{"compound": "Ac2O2BrCl", "space_group": "P4mm, no. 99", "method": "HSE06 hybrid DFT", "remark": "doubtful: it includes the strain energy of another functional's geometry", "formation energy referenced to the P4/nmm phases of AcOBr and AcOCl [meV atom⁻¹]": 4.782}